Simulation summary

1. m-HfO2, missing oxygen atom adjacent to a substitutional tungsten impurity at the hafnium site, charge +2, spin 1, on the O site with 3 Hf at a mean 2.08 Å, about C1 symmetry, nucleus: O with 1 W at 2.02 Å and 3 Hf at 2.19 to 2.32 Å, 2.02 Å from the atom with the most spin: r²SCAN on HSE06 geometries e²qQ/h for ¹⁷O -2.61 MHz, spin density integrated over the atom's Voronoi cell 0.071 electrons
2. alpha-Al2O3, substitutional iridium impurity at the aluminum site, charge -1, spin 1/2, about C1 symmetry, nucleus: O with 3 Al at 1.78 to 1.93 Å and 1 Ir at 2.27 Å, 2.27 Å from the atom with the most spin: r²SCAN on HSE06 geometries e²qQ/h for ¹⁷O 2.09 MHz, spin density integrated over the atom's Voronoi cell 0.131 electrons